DFT results

BeCd$_3$O$_4$ [I$\bar{4}$2m] / r²SCAN (remark: without LO-TO splitting) / maximum zone-center phonon frequency (no LO-TO splitting): 643 cm⁻¹
TiF3 [Pm-3m] / PBEsol+U (remark: without LO-TO splitting) / maximum zone-center phonon frequency (no LO-TO splitting): 525 cm⁻¹